When Mo(110) on BeAl2O4(100) (olivine structure) is calculated with r²SCAN+rVV10, the interlayer distance at the interface is 1.71 Å.
We ran r²SCAN+rVV10 on FeSi-structured CoSi(001) with a Rh(001) overlayer and found that its interlayer distance at the interface is 1.66 Å.